| Crystal | Space group | Case | Theory | Remark | Surface energy [J/m2] |
|---|---|---|---|---|---|
| (110)-oriented Ag9Cu surface | P4/m, no. 83 | 9.0 Å film | HISS | doubtful: it includes the strain energy of another functional's geometry | 1.01 |
| (001)-oriented Hf2Ni3Cu4 surface | C2/m, no. 12 | 6.0 Å film | r²SCAN | - | 1.85 |